Computed values

MS0 run on MgNb2O6 [C2/m] finished: hole eff. mass (directional harmonic avg.) = 2.468 m_e
vdW-DF-C09 run on Cs2SnTe4Zn [I-42m] finished: hole eff. mass (directional harmonic avg.) = 0.455 m_e
AM05 run on Sr2Ag2AsPO8 [Amm2] finished: hole eff. mass (directional harmonic avg.) = 1.772 m_e
HSE12 run on F6KOs [R-3m] finished: hole eff. mass (directional harmonic avg.) = 5.809 m_e, isotropic shear modulus μ (Hill approximation) = 4.13 GPa, aggregate Young's modulus Y (VRH) = 11.36 GPa, elastic stiffness coefficient c11 = 23.40 GPa, elastic stiffness coefficient c12 = 17.41 GPa, elastic stiffness coefficient c13 = 7.99 GPa
r2SCAN meta-GGA run on AgGaGeSe4 [I-4] finished: hole eff. mass (directional harmonic avg.) = 1.186 m_e
DFT (PBEsol) run on O6Sc2SrTi [P-3m1] (remark: doubtful) finished: hole eff. mass (directional harmonic avg.) = 1.454 m_e
r2SCAN meta-GGA run on BaSe4Tl2 [Cccm] finished: hole eff. mass (directional harmonic avg.) = 0.717 m_e
r2SCAN meta-GGA run on Pb2SeTe2Zn [I-4m2] finished: hole eff. mass (directional harmonic avg.) = 0.535 m_e
r2SCAN+D4 run on ordered Cd0.4Hg0.4Zn0.2S [R3m] finished: hole eff. mass (directional harmonic avg.) = 0.254 m_e
LAK run on BaN2Nb2O4Pb [I4mm] finished: hole eff. mass (directional harmonic avg.) = 0.716 m_e
DFT (PBEsol) run on AuP3Si2Sr [P2_1/m] finished: hole eff. mass (directional harmonic avg.) = 0.386 m_e, isotropic shear modulus μ (Hill approximation) = 20.48 GPa, aggregate Young's modulus Y (VRH) = 53.26 GPa, highest Γ-point phonon frequency of the simulation cell = 502.1 cm^-1, VRH Poisson's ratio = 0.300, longitudinal sound velocity vl (polycrystalline) = 3.862 km/s
AM05 run on Cd6BeS7 [R3m] finished: hole eff. mass (directional harmonic avg.) = 0.407 m_e